## gas-phase reaction SiH2I2 + H2O → SiH2I(OH) + HI
transition-state theory on CCSD(T)//PBE0-D3(BJ) results
remark: not checked against measurements; the barrier from the reactants' complex may be much higher
log10 of the pseudo-first-order rate coefficient (s⁻¹) at 200 °C under 100 Pa of the co-reactant: -3.3
log10 of the pseudo-first-order rate coefficient (s⁻¹) at 300 °C under 100 Pa of the co-reactant: -2.3
log10 of the pseudo-first-order rate coefficient (s⁻¹) at 400 °C under 100 Pa of the co-reactant: -1.6

## gas-phase reaction Ge(OMe)4 + NH3 → Ge(NH2)(OMe)3 + MeOH
transition-state theory on PBE0-D3(BJ) results
remark: not checked against measurements; the barrier from the reactants' complex may be much higher
log10 of the pseudo-first-order rate coefficient (s⁻¹) at 200 °C under 100 Pa of the co-reactant: -4.8
log10 of the pseudo-first-order rate coefficient (s⁻¹) at 300 °C under 100 Pa of the co-reactant: -3.6
log10 of the pseudo-first-order rate coefficient (s⁻¹) at 400 °C under 100 Pa of the co-reactant: -2.6

## gas-phase reaction Si2H6 + NH3 → SiH3(NH2) + SiH4
transition-state theory on ωB97M(2)//PBE0-D3(BJ) results
remark: not checked against measurements; the barrier from the reactants' complex may be much higher
log10 of the pseudo-first-order rate coefficient (s⁻¹) at 200 °C under 100 Pa of the co-reactant: -14.7
log10 of the pseudo-first-order rate coefficient (s⁻¹) at 300 °C under 100 Pa of the co-reactant: -11.6
log10 of the pseudo-first-order rate coefficient (s⁻¹) at 400 °C under 100 Pa of the co-reactant: -9.3

## the gas-phase reaction Ru(thd)2(CO)2 + H2 → RuH(thd)(CO)2 + Hthd, thd: 2,2,6,6-tetramethyl-3,5-heptanedionato
transition-state theory on r2SCAN-D4//PBE0-D3(BJ) results
remark: not checked against measurements; oxidative addition wasn't searched
log10 of the pseudo-first-order rate coefficient (s⁻¹) at 200 °C under 100 Pa of the co-reactant: -13.0
log10 of the pseudo-first-order rate coefficient (s⁻¹) at 300 °C under 100 Pa of the co-reactant: -9.9
log10 of the pseudo-first-order rate coefficient (s⁻¹) at 400 °C under 100 Pa of the co-reactant: -7.7